Computed values

[PBEsol on rescaled r²SCAN geometries] ScAl (Pm-3m), substrate-free layer, 1.86 nm thick, parallel to the (100) plane, conduction along [010] at 300 K, 11 layers of atoms, each face ending in aluminum (remark: not checked against measurements): width-normalized ballistic conductance = 9.26 G₀/nm, area-normalized ballistic conductance = 0.390 ×10¹⁵ S/m², ballistic conductance per area normalized to the bulk value = 1.05, σ/σ_bulk in the constant relaxation time approximation with τ = τ_bulk = 1.03
[r²SCAN] Ru2Al3 (I4/mmm), substrate-free layer, 0.65 nm thick, parallel to the (110) plane, 3-monolayer film, J ∥ [1-1-1], 300 K (remark: not checked against measurements): Sharvin conductance per unit width with E_F shifted by -0.2 eV = 3.62 G₀/nm, Sharvin conductance per unit width with E_F shifted by -0.1 eV = 4.30 G₀/nm, Sharvin conductance per unit width with E_F shifted by +0.1 eV = 4.30 G₀/nm, Sharvin conductance per unit width with E_F shifted by +0.2 eV = 4.10 G₀/nm
[RPBE on rescaled r²SCAN geometries] TiSi2 (Cmcm), substrate-free layer, 2.25 nm thick, parallel to the (010) plane, atomic layers: 16, termination: Si on Ti (both faces), unrelaxed first interlayer spacing: 1.99 Å, temperature: 300 K, current direction: [100] (remark: not checked against measurements): width-normalized ballistic conductance = 12.8 G₀/nm, area-normalized ballistic conductance = 0.437 ×10¹⁵ S/m², ballistic conductance per area normalized to the bulk value = 1.23, σ/σ_bulk in the constant relaxation time approximation with τ = τ_bulk = 1.18
[r²SCAN] Nb (Im-3m), free-standing 0.7 nm thick (110) film, 3 atomic layers, with 6.4 N atoms/nm² adsorbed in an ordered layer on the top face, 300 K, current along [1-1-1] (remark: not checked against measurements): Sharvin conductance per unit width with E_F shifted by -0.2 eV = 8.58 G₀/nm, Sharvin conductance per unit width with E_F shifted by -0.1 eV = 8.74 G₀/nm, Sharvin conductance per unit width with E_F shifted by +0.1 eV = 8.82 G₀/nm, Sharvin conductance per unit width with E_F shifted by +0.2 eV = 9.55 G₀/nm
[RPBE on rescaled r²SCAN geometries] ZrN (Fm-3m), substrate-free layer, 0.23 nm thick, parallel to the (100) plane, conduction along [011] at 300 K, thickness of 1 atomic plane (remark: not checked against measurements; functionals differ widely on its moments): width-normalized ballistic conductance = 3.70 G₀/nm, area-normalized ballistic conductance = 1.24 ×10¹⁵ S/m², ballistic conductance per area normalized to the bulk value = 1.12, σ/σ_bulk in the constant relaxation time approximation with τ = τ_bulk = 0.591, ratio of majority-spin to total ballistic conductance = 74 %
[r²SCAN] CuAl2 (I4/mcm), free-standing 4.8 nm thick (110) film, 45 atomic layers, both faces Al-terminated and cut 1.35 Å above the next Al layer, 300 K, current along [1-1-1] (remark: not checked against measurements): width-normalized ballistic conductance = 46.6 G₀/nm, area-normalized ballistic conductance = 0.751 ×10¹⁵ S/m², ballistic conductance per area normalized to the bulk value = 0.786, σ/σ_bulk in the constant relaxation time approximation with τ = τ_bulk = 0.627
[RPBE on rescaled r²SCAN geometries] NiSi2 (Fm-3m), substrate-free layer, 1.55 nm thick, parallel to the (111) plane, atomic layers: 15, termination: Si on Ni (both faces), unrelaxed first interlayer spacing: 0.78 Å, temperature: 300 K, current direction: [1-21] (remark: not checked against measurements): Sharvin conductance per unit width with E_F shifted by -0.2 eV = 7.90 G₀/nm
[r²SCAN] HfSi2 (Cmcm), substrate-free layer, 1.7 nm thick, parallel to the (010) plane, atomic layers: 11, termination: Si on Hf (both faces), unrelaxed first interlayer spacing: 2.10 Å, temperature: 300 K, current direction: [001] (remark: not checked against measurements): Sharvin conductance per unit width with E_F shifted by -0.2 eV = 13.2 G₀/nm, Sharvin conductance per unit width with E_F shifted by -0.1 eV = 13.0 G₀/nm, Sharvin conductance per unit width with E_F shifted by +0.1 eV = 11.2 G₀/nm, Sharvin conductance per unit width with E_F shifted by +0.2 eV = 11.1 G₀/nm